Computed values

Within r2SCAN, a Sc-for-Si substitution next to an interstitial O atom in 4H-silicon carbide (4H polytype, charge +1, C1 but nearly Cs symmetry, atom: the defect's O, with 1 C, 1 Si and 1 Sc as neighbours) (remark: the ground state's spin is unsure) is found to have an ω_E (stiffest axis, all other atoms clamped) of 912 cm^-1, an Einstein-oscillator wavenumber ν̃_E for one atom vibrating along its second-stiffest axis in an otherwise rigid lattice of 600 cm^-1 and an Einstein-oscillator wavenumber ν̃_E for one atom vibrating along its axis of smallest force constant in an otherwise rigid lattice of 273 cm^-1.